First-principles data

Task: estimate the r2SCAN+D3(BJ)-ATM result for a chlorine-for-oxygen substitution in antiperovskite rubidium auride oxide in Pm-3m, #221 (1 in 7) (remark: doubtful: it includes the strain energy of another functional's geometry).
Answer: substitution energy -1.1 eV

Q: What does r2SCAN+D3(BJ) give for a silicon-for-arsenic substitution in rhombohedral arsenic tritelluride (1 in 14)?
A: The substitution energy is 0.3 eV.

Task: estimate the r2SCAN+rVV10 result for a gold-for-zinc substitution (site 3 of 6) in SeTe5Zn6 in Cm, #8 (1 in 18).
Answer: substitution energy 1.9 eV

Q: What does DFT (PBEsol) give for Cr substituting for Si (site 1 of 2) in keatite (SiO2) in P43212 (1 in 12)?
A: The substitution energy is 4.0 eV.

Task: estimate the hybrid DFT (HSE06) result for Cl substituting for I in AuI in Fddd (1 in 16) (remark: doubtful: it includes the strain energy of another functional's geometry).
Answer: substitution energy -0.1 eV

Q: What does DFT (r2SCAN) give for a manganese-for-vanadium substitution (site 2 of 2) in C6NbTa3V2 in P3m1, #156 (1 in 8) (remark: doubtful)?
A: The substitution energy is 1.6 eV.

Q: What does BEEF-vdW give for an yttrium-for-cadmium substitution in rock salt cadmium selenide (1 in 16) (remark: doubtful: it includes the strain energy of another functional's geometry)?
A: The substitution energy is -3.8 eV.

Q: What does SevenNet-0 (machine-learned potential) give for an iridium-for-rhodium substitution in Hf3In3Rh2 in P-62m, #189 (1 in 6)?
A: The substitution energy is -0.1 eV.

Q: What does MACE-MPA-0 (machine-learned potential) give for a lanthanum-for-barium substitution in AuBa2 in I4/mmm, #139 (1 in 18)?
A: The substitution energy is 0.3 eV.

Task: estimate the DFT (PBEsol) result for an aluminum-for-zinc substitution in Nb2O8TiZn in P2, #3 (1 in 4).
Answer: substitution energy -2.8 eV

Q: What does SevenNet-l3i5 (machine-learned potential) give for a cadmium-for-zinc substitution (14-fold site) in LaPd4Zn8 in C2/m, #12 (1 in 16)?
A: The substitution energy is 0.2 eV.

Q: What does r2SCAN+SOC give for a zinc-for-gallium substitution (next to 6 Ga, 6 Pd and 1 Pt) in Ga4Pd3Pt in R3, #146 (1 in 16) (remark: doubtful: it includes the strain energy of another functional's geometry)?
A: The substitution energy is 0.3 eV.

Q: What does r2SCAN+rVV10 give for a gallium-for-nickel substitution in Nb3NiS6 in P6322, #182 (1 in 4)?
A: The substitution energy is 0.1 eV.

Task: estimate the hybrid DFT (HSE06) result for Ga substituting for Al (15-fold site) in Fe3Al2Si3 in P-1 (1 in 8).
Answer: substitution energy 0.6 eV

Task: estimate the r2SCAN+SOC result for Zr substituting for Sc in ScRhAu2 in P4/mmm (1 in 8) (remark: doubtful: it includes the strain energy of another functional's geometry).
Answer: substitution energy 0.7 eV

Q: What does PET-OMat-S (machine-learned potential) give for a tin-for-tellurium substitution in 1T-hafnium ditelluride (1 in 18) (remark: doubtful: it includes the strain energy of another functional's geometry)?
A: The substitution energy is 2.3 eV.